Calculated properties

When monoclinic AgAu4In in #12 (uniaxial strain ε = -1.6% along [001]) is calculated with PET-OMAD-S (machine-learned potential) (remark: without LO-TO splitting), the highest zone-center phonon is 161 cm-1.
We ran GGA-PBEsol on orthorhombic AlMo2 in #63 (remark: without LO-TO splitting) and found that its highest zone-center phonon is 356 cm-1.